Calculated properties

[PBEsol+SOC] Cr3C2 (R-3c), (0001) surface, 4.5 Å film: work function = 5.63 eV
[HSEsol] Pd2Bi (P-62m), (10-10) surface, 20.0 Å film: work function = 4.51 eV